r²SCAN run on In3AlP3As [P3m1], -2.25% biaxial strain in the (0001) plane finished: hole effective mass mh* harmonically averaged over directions = 0.226 m₀, E(ε) − E(0) = 12.47 meV atom⁻¹, half-trace of the in-plane stress tensor (compression negative) = -3.636 GPa